{"compound": "(101) surface of α-cristobalite SiO2 with 4.9 Q³ silanols/nm²", "system": "band of the Hf-O stretch of OH bonded to Hf and In (one mode per cell) at the reacting site after the step Hf-O-H* + InMe3 → Hf-O-InMe2* + CH4 (earlier: HfCl4 binds at O-H and loses Cl as HCl, then H2O replaces the grafted group's Cl with OH, releasing HCl (three times)), 1.6 nm² cell", "method": "r2SCAN+rVV10", "remark": "such values missed their lab check in r2SCAN+rVV10; the product may have lower forms", "harmonic wavenumber [cm-1]": 553}
{"compound": "a free-standing (101) film of 8 cation layers cut from polar orthorhombic (Pca21) Hf0.5Zr0.5O2", "system": "polar axis c, Hf and Zr in alternate planes, with 3 HCl taken up on each face per 37 Å² cell", "method": "r2SCAN+rVV10", "remark": "not checked against measurements; it may have no barrier to the lower form; only metastable", "mean bond length of Cl bound to 1 cation (at the polarization's positive face) [Å]": 2.40, "mean Bader charge of Cl bound to 1 cation (at the polarization's positive face) [e]": -0.63, "mean bond length of Cl bound to 3 cations (at the polarization's positive face) [Å]": 2.74, "mean Bader charge of Cl bound to 3 cations (at the polarization's positive face) [e]": -0.69, "mean bond length of O bound to 3 cations (at the polarization's positive face) [Å]": 2.13, "mean Bader charge of O bound to 3 cations (at the polarization's positive face) [e]": -1.30}
{"compound": "interstitial hydrogen in amorphous SnO2", "system": "Fermi level at the conduction band minimum, against ½H2", "method": "DD-PBE0", "remark": "a learned potential made the glass; not checked against measurements; some of its traps are shallow in r2SCAN, and may ionise in a larger cell", "standard deviation over sites of the formation energy (charge -1) [eV]": 0.44}
{"compound": "uncovered (110) face of molybdenum", "system": "O atom (bonded to C and Hf, and to Mo of the surface; one of 3 alike) of intact adsorbed Hf(OtBu)4, coverage 0.65 per nm²", "method": "r2SCAN on r2SCAN+rVV10 geometries", "Bader charge of O (ground state) [e]": -1.22, "Bader charge of O (with the core hole, counting its charge) [e]": -0.76, "adsorbate's gain of Bader electrons with the core hole (which overstates the charge transfer)": 0.60, "range of the initial-state O 1s shifts over the like atoms (highest less lowest) [eV]": 0.24}